one H sitting in an O vacancy of amorphous In-Sn oxide having In:Sn = 5:1, Fermi level at the CB minimum, reservoirs ½O₂ and ½H₂
functional: DFT-HSE06
remark: a learned potential made the glass; not checked against measurements
σ(E_f) over sites, q = +1: 0.48 eV

V_O in amorphous In-Hf-O (In:Hf = 5:1 at. ratio), E_F = E_CBM, μ = ½E(O₂)
functional: DD-PBE0
remark: a learned potential made the glass; not checked against measurements; some of its traps are shallow in r2SCAN, and may ionise in a larger cell
σ(E_f) over sites, q = 0: 0.48 eV